Computed values

At the r2SCAN molecular dynamics level, one impact of a neutral 25 eV Ne atom on rearranged form of bare β-Si3N4(0001) (incident along the normal, on a line that passes 1.78 Å from N 0.8 Å below the top and 0.46 Å from Si 1.9 Å below the top, slab at 0 K, depths below the host's highest atom, negative above it) (remark: one trajectory, not a mean) shows a nearest-neighbor distance of the projectile at t = 30.4 fs of 2.08 angstrom, a nearest-neighbor distance of the projectile at t = 39.2 fs of 2.06 angstrom, a nearest-neighbor distance of the projectile at t = 48 fs of 1.92 angstrom, a nearest-neighbor distance of the projectile at t = 57.5 fs of 2.22 angstrom, a nearest-neighbor distance of the projectile at t = 66.6 fs of 2.55 angstrom and a nearest-neighbor distance of the projectile at t = 75.5 fs of 2.99 angstrom.